Calculations on a substrate-free Hf₀.₅Zr₀.₅O₂ film with a thickness of 6 cation layers, cut parallel to the (001) plane of the polar Pca21 crystal (polar axis c, Hf and Zr in alternate planes, 1×2 cell, with 2 × (OH⁻ added on the positive face and H⁺ added on the negative face), doped with 1 Ti for Hf per 53 Å² cell, dopants in the outermost cation layer at the polarization's negative face) with LDA on r²SCAN+rVV10 geometries (remark: the same calculation in r2SCAN+rVV10 missed its lab check) yield a segregation energy from the film's middle (negative if favorable) of -0.645 eV per Ti.